First-principles data

formula, symmetry, system, functional, result
CuY2O4, "I4/mmm, #139", -, DFT (r2SCAN), splitting between the top valence band and the next same-spin band 0.77 eV
Nb2FeBa3O9, "C2/m, #12", -, hybrid DFT (HSE06), calculated smallest valence-to-conduction band separation at the same k-point 2.09 eV
Ag2Sb2S5, "P-1, #2", 121Sb Mössbauer parameters, DFT (r2SCAN), Sb isomer shift δ (vs. InSb) -6.14 mm/s; quadrupole coupling eQV_zz at the Sb site 7.96 mm/s; EFG tensor eigenvalue V_zz for Sb -18.2 ×10²¹ V/m²; asymmetry parameter η of the Sb EFG tensor 0.20
LaCeSi, I4/mmm, -, DFT (r2SCAN), net spin moment 0.44 μB per atom
IrTi2Hf, "Immm, #71", -, DFT (r2SCAN), shear modulus of elasticity 71.1 GPa; E 185 GPa; Poisson's ratio σ 0.30; crystallographic density D_x 11.3 g/cc; bulk modulus −V(∂P/∂V) 155 GPa; A_U 0.36
NbTi3RbO9, "Pmn21, #31", -, DFT (r2SCAN), conduction-band effective mass 2.00 m0
CdTlCsCl6, "P312, #149", -, r2SCAN+rVV10, valence-band separation E_v1 − E_v2 0.00 eV
Sn3Ni2Ca2, "C2/m, #12", 119Sn Mössbauer parameters, DFT (r2SCAN), ⟨δ⟩ relative to CaSnO3 or SnO2 1.85 mm/s
Np4CaO12, "C2/m, #12", -, DFT (r2SCAN), electron effective mass along the b axis 1.8 m0; conduction-band effective mass along c 6.2 m0
ordered Hf0.5Ti0.5CoIrAl, "P-4m2, #115", -, DFT (r2SCAN), absolute local spin moment on Co including SOC 1.43 μ_B
C11H12O3, C2, -, r2SCAN + SOC, spin splitting ΔE_VB 0.00 meV; SOC-induced conduction-band spin splitting 0.00 meV
Hg5Cs2, "C2/m, #12", -, DFT (r2SCAN), real permittivity ε′ at 633 nm 2.6; Im(ε) at 633 nm 6.9
CuIr3Y2P4, "P-4m2, #115", -, DFT (r2SCAN), ρλ product along the least favorable axis 43.8 ×10⁻¹⁶ Ω m²
PtNb3Ta6, "P21/m, #11", -, DFT (r2SCAN), density of states at the Fermi energy 0.91 per eV per atom
TlS3Br, "P-1, #2", -, r2SCAN+rVV10, conduction-band effective mass 2.60 m0
Pt2Ni, "P-3m1, #164", -, DFT (r2SCAN), CIE L* 87; a* 0.00; color parameter b* 3; C*_ab 3